r2SCAN-D4//ωB97X-D3(BJ) gives dissociative electron capture by Rh(NH$_3$) in the gas phase to form Rh⁻ and NH$_3$ (remark: not checked against measurements; an atom's spin-orbit lowering may be too small) a thermodynamic threshold energy at 0 K of -0.23 eV.
B2GP-PLYP-D3(BJ)//ωB97X-D3(BJ) gives the gas-phase DEA reaction InH$_2$I + e⁻ → InH$_2$ + I⁻ (remark: not checked against measurements) a thermodynamic threshold energy at 0 K of 0.19 eV.